We ran r²SCAN with semicore states on a Zn atom (bonded to 4 O at 1.89 to 2.01 Å) (the lower in coupling of 2 such) in amorphous-phase InGaZnO₄ (sample 6, generated by quenching, no defect introduced) (remark: such values missed their lab check; a learned potential made the glass) and found that its ⁶⁷Zn quadrupole coupling constant (C_Q) is -21.1 MHz.

When a Zn atom (bonded to 4 O; 3.74 Å from the defect) at an O vacancy holding one H (charge -1; as H on metal; the missing O was bonded to 1 Ga and 2 Zn; nearest metals Zn at 1.6 Å, Ga at 1.6 Å, Zn at 2.2 Å, Zn at 2.6 Å and In at 3.3 Å) in a-InGaZnO (In:Ga:Zn = 2:1:1) is calculated with LAK on r²SCAN geometries (remark: such values missed their lab check; a learned potential made the glass; the structure isn't a minimum in HSE06; it may ionize in a larger cell; metals trap two of the electrons, and in HSE06 such forms are almost never as stable as charge +1), the ⁶⁷Zn quadrupole coupling constant (C_Q) is 21.6 MHz.

When a Zn atom (bonded to 4 O; 3.86 Å from the defect) at an O vacancy holding one H (charge +1; as H on metal; the missing O was bonded to 3 In and 1 Ga; nearest metals Ga at 1.8 Å, In at 2.4 Å, In at 2.5 Å, In at 2.5 Å and Ga at 3.6 Å) in a-InGaZnO (In:Ga:Zn = 2:1:2) is calculated with r2SCAN (remark: such values missed their lab check; a learned potential made the glass), the ⁶⁷Zn quadrupole coupling constant (C_Q) is 18.3 MHz and the EFG asymmetry parameter η is 0.82.

We ran r2SCAN on a Zn atom (bonded to 3 O at 1.84 to 1.92 Å) in indium zinc oxide (amorphous, 1 In per 2 Zn) (sample 1, generated by quenching, no defect introduced) (remark: such values missed their lab check; a learned potential made the glass) and found that its ⁶⁷Zn quadrupole coupling constant (C_Q) is 58.0 MHz and its EFG asymmetry parameter η is 0.20.